First-principles data

- Sc3As2 [P4/m]: DFT-r2SCAN mean Bader basin volume (Sc) 13.1 Å³, mean Bader basin volume (As) 32.0 Å³
- Sr3BiTe4 [I4/mmm]: r2SCAN+rVV10 mean Bader basin volume (Sr) 20.6 Å³, mean Bader basin volume (Bi) 31.9 Å³, mean Bader basin volume (Te) 49.2 Å³
- SrCuMg30O32 [P4/mmm]: r2SCAN+U mean Bader basin volume (Sr) 13.1 Å³, mean Bader basin volume (Cu) 8.8 Å³, mean Bader basin volume (Mg) 4.5 Å³, mean Bader basin volume (O) 14.2 Å³
- Cs2NiBr5 [I4mm]: r2SCAN+U+rVV10 mean Bader basin volume (Cs) 37.1 Å³, mean Bader basin volume (Ni) 12.1 Å³, mean Bader basin volume (Br) 36.6 Å³
- Ba3SrSi2O8 [P-3m1]: DFT-r2SCAN mean Bader basin volume (Ba) 24.4 Å³, mean Bader basin volume (Sr) 15.1 Å³, mean Bader basin volume (Si) 2.8 Å³, mean Bader basin volume (O) 16.3 Å³
- BaGa2Si2 [Cmcm]: DFT-r2SCAN mean Bader basin volume (Ba) 26.6 Å³, mean Bader basin volume (Ga) 21.3 Å³, mean Bader basin volume (Si) 22.7 Å³
- SrLa2TeO7 [P21/c]: DFT-r2SCAN mean Bader basin volume (Sr) 17.1 Å³, mean Bader basin volume (La) 17.9 Å³, mean Bader basin volume (Te) 8.5 Å³, mean Bader basin volume (O) 13.9 Å³
- Ti3CoAl2C [Fd-3m]: DFT-r2SCAN mean Bader basin volume (Ti) 10.4 Å³, mean Bader basin volume (Co) 24.9 Å³, mean Bader basin volume (Al) 10.8 Å³, mean Bader basin volume (C) 14.5 Å³